Calculated properties

Crystal & Space group & Functional & N(E) within ~0.2 eV of E$_F$ [states/eV per atom] \\
\hline
Cd2SnCuO4 & Imm2 & GGA-PBEsol & 0.254 \\